First-principles data

| Crystal | Space group | System | Method | Remark | Formation energy from the elements [eV/atom] |
|---|---|---|---|---|---|
| Zr3Pt2S7Se3 | P3m1, no. 156 | - | rev-vdW-DF2 | - | -1.1 |
| SrCaPd2Sn4Si2 | C2 | - | r2SCAN-L | doubtful: it includes the strain energy of another functional's geometry | -0.3 |
| CrNbO3 | R-3, no. 148 | - | rMS-RPBEl | doubtful: it includes the strain energy of another functional's geometry | -2.0 |
| Mg2NbSb3 | Cmcm, no. 63 | - | r2SCAN | - | -0.1 |
| GeGa4STe6 | P-3m1, no. 164 | - | rev-vdW-DF2 | - | -0.2 |
| Fe2SbO | Imma | - | PBEsol | - | -0.3 |
| RuPt6Ag3 | P3m1 | - | HSE06 | - | 0.0 |
| Mg6Ni8ZnCd | Cmmm | - | PBEsol | - | -0.1 |
| Sr2CaCoS6 | P21/c, no. 14 | ferromagnetic configuration | PBEsol | - | -1.3 |
| CO2 phase I | - | - | rev-vdW-DF2 | - | -1.4 |
| Mg2Pd2Ga3 | C2/m | - | PBEsol | - | -0.6 |
| Ta2Hf5 | C2/m | - | r2SCAN | - | 0.1 |
| GaB2N2P | Fmm2, no. 42 | - | RPA@r2SCAN | - | -0.4 |
| Cu2HgSnSe4 | I-4, no. 82 | - | HSE06 | - | -0.4 |
| MnFe2PtNi2 | Pmmm, no. 47 | - | SevenNet-l3i5 (machine-learned potential) | doubtful: it relaxed to a cell whose proportions differ from the given one's by over 8% | -0.2 |
| ZnIn4As4S | R3m | - | PET-OMAD-S (machine-learned potential) | - | -0.3 |
| Mn2CoSi | F-43m, no. 216 | - | LDA | doubtful: it includes the strain energy of another functional's geometry | -0.2 |
| Sc2Rh4ZnSn | R-3m | - | HSE06 | - | -1.1 |
| Ba3Sr3Pb2SbGe3 | C2, no. 5 | - | rev-vdW-DF2 | - | -0.6 |
| La4ZnAg2Ga | R-3m, no. 166 | - | SevenNet-l3i5 (machine-learned potential) | - | -0.4 |
| AgAu2InBi2 | P-4m2, no. 115 | - | LDA | doubtful: it includes the strain energy of another functional's geometry | 0.0 |
| Ni7Al | Fm-3m, no. 225 | - | optB86b-vdW | - | -0.2 |
| NaCu3ZrSe2S2 | Cmm2, no. 35 | - | PBEsol | - | -0.7 |
| Ba4AsO6 | R-3c | - | MS-PBEl | doubtful: it includes the strain energy of another functional's geometry | -2.2 |